Computed values

* Fe3 Pt1 (#166): PBEsol+SOC calculated E$_{gap}$ 0.00 eV
* Al2 In1 Ni3 (#166): DFT (PBEsol) calculated E$_{gap}$ 0.00 eV
* Sc3As2S (Immm), -3% biaxial strain in the (100) plane: hybrid DFT (HSE06) calculated E$_{gap}$ 0.00 eV
* Fr2MoOI5 (I4mm): hybrid DFT (HSE06) (remark: not the ground state) calculated E$_{gap}$ 1.67 eV
* Y2ScInN4 (Pmm2), -1.2% uniaxial strain along [001]: PBE0-1/3 calculated E$_{gap}$ 3.20 eV
* CoNiCuAl2 (P3m1), +1.5% shear strain between [0001] and [1-100]: HISS calculated E$_{gap}$ 0.00 eV
* Cl2 I1 Li1 (#194): DFT (r2SCAN) calculated E$_{gap}$ 1.07 eV
* wurtzite CdSe (#186), ε$_{biax}$ = -2% in the (10-10) plane: HSEsol calculated E$_{gap}$ 1.48 eV; vs expt.: unstrained CdSe (P63mc): band gap 1.7 eV (bulk)
* C5 Nb2 Ta2 W1 (#156): WC calculated E$_{gap}$ 0.00 eV
* Ir1 Nb1 Ni1 Pt1 (#47): DFT (r2SCAN) calculated E$_{gap}$ 0.00 eV
* Ag1 In1 Sn1 (#26): r2SCAN+D3(BJ) calculated E$_{gap}$ 0.00 eV
* Ba1 Ge1 Mn1 (#129), ε$_{biax}$ = -1% in the (100) plane: DFT (r2SCAN) calculated E$_{gap}$ 0.00 eV
* TiMo2Cu (F-43m): DFT (LDA) calculated E$_{gap}$ 0.00 eV
* In4 S2 Se1 Te3 (#1), (010) plane strained biaxially by +2%, remaining dimensions unchanged: vdW-DF-cx calculated E$_{gap}$ 0.98 eV
* Hf1 In1 Pt1 Rh1 (#119): DFT (LDA) calculated E$_{gap}$ 0.00 eV
* Hg1 S2 Te1 Zn2 (#44): DFT (LDA) calculated E$_{gap}$ 0.00 eV